Calculated properties

Task: estimate the AM05 result for Zr2CoNiSi2 (zirconium cobalt nickel silicide) in R-3m (remark: doubtful: it includes the strain energy of another functional's geometry).
Answer: formation energy -0.4 eV/atom